Computed values

Compound & Symmetry & System & Method & Surface energy [J/m2] & expt. \\
\hline
Mg1 Si8 Sr3 & R32, no. 155 & (11$\bar{2}$0) surface & r2SCAN & 0.75 & - \\
Cu2Al2Te3S & C2 & (101) surface & r2SCAN & 0.42 & - \\
CaCo2O4 & Pnma & (111) surface, no spin & r²SCAN+U & 2.23 & - \\
Al1 S1 Sm2 & Cmcm, no. 63 & (101) surface & r2SCAN & 0.87 & - \\
B1 Cu1 Hg2 S4 & I$\bar{4}$, no. 82 & (100) surface & r2SCAN & 0.35 & - \\
Li3ScIn4 & R-3m & (11-23) surface & r2SCAN & 0.82 & - \\
fcc Cu & - & (100) surface & r²SCAN+rVV10 & 2.06 & surface energy = 1.7 J/m² (single crystal, (100) face, 300 K) \\
LaHS & P63/mmc & (10-10) surface & r2SCAN & 0.76 & - \\
Sb2 Sr1 Zn1 & Pnma, no. 62 & (210) surface & r²SCAN+rVV10 & 0.61 & - \\
Heusler Au$_2$MnAl & - & (110) surface & r2SCAN & 1.02 & - \\
Au1 Ga1 S3 Zn1 & Cm, no. 8 & (010) surface & r²SCAN+rVV10 & 0.44 & - \\
C2 Ta2 Zr1 & Immm, no. 71 & (001) surface & r2SCAN & 2.78 & - \\